Computed values

Compound, Space group, Theory, Result
YScS, "P3m1, No. 156", r²SCAN, Re εr at 633 nm wavelength 3.4; dielectric loss factor ε″ at 633 nm wavelength 11
Ga3AlN4, "Cm, No. 8", r2SCAN shifted to the HSE06 gap, index of refraction for b-polarized light (589 nm) 2.20; RI at 589 nm (along c) 2.21; refractive index n at 589 nm for polarisation normal to (100) 2.24
Ti2TaIn, "P4/mmm, No. 123", r²SCAN, Re εr at 633 nm wavelength 6.6; dielectric loss factor ε″ at 633 nm wavelength 22
Mg2FeRh3, "P4/mmm, No. 123", r²SCAN, volume 14.3 Å3/atom
YPd9In2, "P4/mmm, No. 123", r²SCAN, electric field gradient Vzz at Y -0.15 ×10²¹ V/m²; electric field gradient asymmetry η at the yttrium nucleus 0.00; electric field gradient Vzz at In -0.52 ×10²¹ V/m²; electric field gradient asymmetry η at the indium nucleus 0.00; magnitude of the In quadrupole coupling constant 9.77 MHz; highest-frequency In NQR line 1.63 MHz
UO2(C2O4)·3H2O, "P2_1/c, No. 14", r2SCAN with spin–orbit coupling, energy separation of the spin-split valence bands 0.00 meV; valence-band linear Rashba/Dresselhaus spin-splitting coefficient 0.00 eV Å; conduction-electron spin splitting 0.00 meV; spin-splitting strength α in the conduction band 0.00 eV Å
BaCuScTe3, "Cmcm, No. 63", r2SCAN+rVV10, me* 0.59 m₀
NiInZrTe3, "P2_1/m, No. 11", r2SCAN+rVV10, D(EF) 0.43 per eV per atom